DFT results

At the r²SCAN level, the (011) facet of Mo$_3$KCsO$_{10}$ (space group P-1, triclinic) (outermost layer O, subsurface O and CsO, from the bulk band edges) shows an electron affinity of 3.5 eV.